DFT results

monoclinic K2CeCu2S4 (C2/m) | DFT-r2SCAN | mean nearest-neighbour (NN) distance of copper for a coordination number of 4: 2.367 angstrom
Fe6Pt3PdNi2 (P4/mmm) | DFT-r2SCAN | E_form: -0.2 eV/atom
tetragonal Sc3Co2Pd (P4/mmm), (110) surface plane, 4.4 Å slab | DFT (LDA) (remark: doubtful: it includes the strain energy of another functional's geometry) | surface energy per unit area: 1.8 J/m^2
trigonal Pt2PdTe6 (P-31m) | DFT-PBEsol | C33: 68.09 GPa | C44: 35.67 GPa | polycrystalline Poisson's ratio ν (Hill average): 0.266 | longitudinal sound velocity vl (polycrystalline): 3.398 km/s | polycrystalline transverse sound velocity: 1.919 km/s | Debye temperature from elastic constants: 219.7 K
beta-MoB (Cmcm), (100) surface plane, 9.4 Å slab | r2SCAN+SOC (remark: doubtful: it includes the strain energy of another functional's geometry) | surface energy per unit area: 3.9 J/m^2
Mg2BiSbN4 (Pmn21) | DFT-HSE06 | average volume per atom: 15 Å³ per atom
RbCrCl3 (P-1), neutral Cr vacancy (4-fold site), 30-atom cell | DFT-r2SCAN (remark: not the ground state) | total magnetization of the cell: 18 μ_B | maximum atom-resolved spin moment: 3.580 μ_B
Ca2CdO3, (001)-cut slab, roughly 10 Å in thickness, corresponding to a {110} face of the cubic parent | HSEsol | calculated bandgap: 2.7 eV